Q: What does r2SCAN+rVV10 give for HCl adsorbed on bare Ni(100) (coverage 1.04 per nm², reacted: split into Cl (on Ni) and H (on Ni), 1 Cl-H bond opened) (remark: this method missed its lab check; other products may be lower)?
A: The E_ads for reactive adsorption from the gas phase (negative if exothermic) is -2.63 eV.

Task: estimate the r2SCAN+rVV10 result for HNEtMe adsorbed on bare Mo(110) (molecular adsorption, coverage 0.89 nm⁻²).
Answer: adsorbate net charge from Bader analysis -0.01 e and adsorbate-induced work function change -1.02 eV

Q: What does DFT-r2SCAN give for the Σ59 (7-13)[11-2] symmetric tilt grain boundary in diamond-cubic Si (remark: not checked against measurements)?
A: The excess energy of the grain boundary per unit area is 0.772 J m-2 and the grain-boundary free volume per unit area is 0.05 angstrom.

Q: What does r2SCAN+rVV10 on rescaled r2SCAN geometries give for a hydrogen interstitial defect in nickel monosilicide in Pnma (energetically most favorable site, gaseous H₂ as the H reservoir) (remark: not checked against measurements)?
A: The heat of solution without zero-point correction is 1.00 eV and the ZPE-corrected solution energy (ZPE from r2SCAN) is 1.02 eV.

Q: What does spin-polarized r2SCAN+rVV10 on geometries relaxed without spin give for a shorted capacitor of wurtzite AlN (0001) between MoO2-ended SrMoO3(001) electrodes (8 cation planes thick, cubic perovskite SrMoO3 strained to fit the film, single domain) (remark: the same calculation in r2SCAN+rVV10 missed its lab check; an electrode reconstructed; an interface reacted; sensitive to spin; includes any change in the interface's bonding)?
A: The ferroelectric modulation of the electron barrier height (polarisation away from minus towards the electrode) is 1.35 eV.

Task: estimate the one-shot HSE06 on r2SCAN+rVV10 orbitals and geometries result for an isolated slab with 8 metal-atom layers built from bulk ferroelectric Pca21 Hf₀.₅Zr₀.₅O₂ in the (001) orientation (each surface loses 2 O per 26 Å² cell and gains 2 F per atom lost, polar direction c, Hf and Zr ordered in alternate layers, face polarities refer to the film as cut) (remark: not checked against measurements; the film left that phase as it relaxed, and what it became depends on the search).
Answer: excess energy normalised to surface area, averaged over both sides, taking the crystal and free HF and H₂O at 0 K as zero -1.576 J m-2 and formation energy relative to bulk monoclinic P21/c and gas-phase HF and H₂O at 0 K -258.5 meV per cation

Q: What does DFT-r2SCAN give for an O atom (bonded to 3 Ga; 2.18 Å from the defect) at an O vacancy holding two H (charge 0; as two H on metals; the missing O was bonded to 3 Ga; nearest metals Ga at 2.0 Å, Ga at 2.0 Å, Ga at 2.5 Å, Ga at 3.2 Å and Ga at 3.6 Å) in a-In-Ga-O (cation ratio In:Ga = 1:5) (remark: such values missed their lab check; a learned potential made the glass)?
A: The oxygen-17 quadrupolar coupling C_Q is 7.64 MHz and the asymmetry parameter of the nuclear quadrupole interaction is 0.19.

Q: What does B2GP-PLYP-D3(BJ)//ωB97X-D3(BJ) give for the gas-phase dissociative electron attachment e⁻ + Ir(EtCp)(cod) → Ir(cod)⁻ + EtCp (cod: 1,5-cyclooctadiene) (remark: not checked against measurements)?
A: The thermochemical reaction threshold ΔE(0 K) is 4.87 eV.

Q: What does ωB97X-D3(BJ) give for gaseous SnCl4(NCMe)⁻ (doublet, in loosely held pieces, anion of: (acetonitrile)tetrachlorotin)?
A: The Sn-Cl distance (min.) is 2.386 angstrom and the distance between Sn and N is 6.817 angstrom.

Task: estimate the PBEsol ΔSCF on r2SCAN+rVV10 geometries result for a C atom (in C4H9AlO; bonded to 2 H and Al) of the adsorbed product of the step O-AlMe(OiPr)* + H → O-Al(OiPr)(CH2)* + H2 (earlier: AlMe2(OiPr) monomer binds at O-H and loses Me as CH4) on α-cristobalite SiO₂(101) surface with 4.9 single silanol groups per nm² (adsorbate coverage of 0.61 per nm²) (remark: its lab check passed, but had no case like this; the product may have lower forms; about the mean of a spin-split line).
Answer: EB(C 1s) (adsorbate-free surface E_vac = 0, calibrated to one experimental line) 290.07 eV

Q: What does scalar-relativistic LDA give for a single gas-phase pair of neutral Br and Ta atoms (lowest potential curve found, separated-atom asymptote set to zero) (remark: not checked against measurements)?
A: The two-body interaction energy at 0.8 Å separation is 514.9 eV, the two-body interaction energy at 0.9 Å separation is 316.8 eV and the two-body interaction energy at 1 Å separation is 198.9 eV.

Task: estimate the r2SCAN+rVV10 result for a free-standing (0001) film of 10 cation layers cut from wurtzite (P63mc) AlN (bare) (remark: not checked against measurements; unsure, as the film's gap is nearly or fully closed in r2SCAN+rVV10; includes the effect of the field from its faces' net charge).
Answer: surface excess energy per unit area relative to the parent crystal, averaged over both sides 4.149 J m-2 and E − E_bulk(wurtzite, P63mc) 431.6 meV per cation

Task: estimate the RPBE result for CsCl-structured RuAl(110) on both sides of 7.9 O atoms per square nanometre (stack given from the bottom upwards, close-packed rows aligned) (remark: the same calculation in r2SCAN missed its lab check; an idealized interface; the parted faces rebuild).
Answer: work of separation W_sep at the weakest plane 2.62 J m-2

Task: estimate the DFT-r2SCAN result for substitutional F on the O site in amorphous In-Zn-O (In:Zn = 1:5) (charge -1, as a fluoride ion, with two electrons trapped near it, with F bonded to Zn at 2.07 Å, In at 2.24 Å, In at 2.49 Å) (remark: a learned potential made the glass; in a larger cell the conduction band may take its electrons).
Answer: harmonic wavenumber of the highest localised defect vibration (host immobilised) 330 1/cm and AIM charge q(F) of that atom -0.82 e

Task: estimate the r2SCAN+rVV10//PBE0-D3(BJ) result for the gas-phase reaction CH3CH(CH3)NCH2 → CH3CHCH2 + CH2NH (remark: not checked against measurements).
Answer: ΔH_298K of reaction 100.7 kJ mol⁻¹

Task: estimate the r2SCAN+rVV10 result for originally adsorbate-free bixbyite In₂O₃(111) following oxygen-to-chlorine exchange (3.4 O removed per nm², 2 Cl added per O removed) (surface unit cell of 1.78 nm²) (remark: a rebuilt layer, which a real surface needn't reach).
Answer: N_broken (back bonds, per cell) 2

Task: estimate the rev-vdW-DF2//r2SCAN+rVV10 result for the reaction HfCl4 → HfCl3* + Cl* on amorphous Ta₂O₅ surface bearing 4.7 OH groups per nm² (1.27 nm² surface unit cell) (remark: r2SCAN+rVV10 missed its lab check on barriers; an unconfirmed saddle; one patch of a glass that a learned potential made; the slab has a lower form).
Answer: activation barrier from the adsorbed state 0.72 eV and ETS − E(separated reactants) -1.12 eV

Task: estimate the DFT-r2SCAN result for a Zn atom (neighbours O at 2.00, 2.03 and 2.04 Å; H at 1.70 Å; nearest metal Zn at 3.08 Å; 1.7 Å from the defect) at an O vacancy holding two H (charge 0; as two H on metals; the missing O was bonded to 1 In and 3 Zn; nearest metals Zn at 1.9 Å, Zn at 2.1 Å, In at 2.1 Å, Zn at 2.8 Å and Zn at 3.3 Å) in amorphous In-Ga-Zn oxide (In:Ga:Zn = 3:1:1) (remark: such values missed their lab check; a learned potential made the glass).
Answer: nuclear quadrupole coupling constant C_Q of ⁶⁷Zn -14.4 MHz and asymmetry parameter of the nuclear quadrupole interaction 0.52

Task: estimate the PBEsol on r2SCAN+rVV10 geometries result for RP Sr₂TiO₄ ((001) film clamped to the lattice of SrRuO3, space group I4/mmm, the ideal Ruddlesden-Popper cell's axes a ≤ b) (remark: not checked against measurements).
Answer: average BEC of O along a -2.92 e, mean oxygen dynamical effective charge along the b axis -2.92 e and average Born effective charge of O along the c axis -2.67 e

Q: What does scalar-relativistic r2SCAN give for a single gas-phase pair of neutral Br and Os atoms (b = 0 trajectory on the lowest electronic state found, as a function of relative translational energy) (remark: not checked against measurements)?
A: The minimum approach distance at an energy of 300 eV is 0.926 angstrom, the minimum approach distance at an energy of 1000 eV is 0.685 angstrom and the minimum approach distance at an energy of 3000 eV is 0.507 angstrom.

Task: estimate the optB88-vdW//rev-vdW-DF2 result for CCHCHCHCCHCHC* dissociation into CCHCHCHC* and CHCHC* on N-precovered Rh(111) (4.0 N/nm²) (1.01 nm² surface supercell) (remark: not checked against measurements; the layer rearranges into a higher form than its reference, and a lower one may exist).
Answer: ΔE_rxn (species adsorbed separately) 0.13 eV

Q: What does LAK on r2SCAN geometries give for an In atom (bonded to 5 O and 1 H; to 6 O without the defect; 1.97 Å from the defect) at an O vacancy holding one H (charge +1; as H on metal; the missing O was bonded to 1 In and 3 Zn; nearest metals Zn at 1.7 Å, In at 2.2 Å, Zn at 2.4 Å, Zn at 2.5 Å and In at 3.3 Å) in a-In-Zn-O (cation ratio In:Zn = 1:1) (remark: such values missed their lab check, which had only other elements; a learned potential made the glass)?
A: The ¹¹⁵In quadrupolar coupling constant C_Q is -63 MHz.

Task: estimate the CCSD(T)//ωB97X-D3(BJ) result for gas-phase negative ion formation via e⁻ + YOF → YO⁻ + F (remark: not checked against measurements).
Answer: thermochemical reaction threshold ΔE(0 K) 4.50 eV

Q: What does CCSD(T)//PBE0-D3(BJ) give for the gas-phase reaction GeHMe3 → GeMe3 + H?
A: The bond dissociation enthalpy, ΔH_298 is 362.3 kJ mol⁻¹.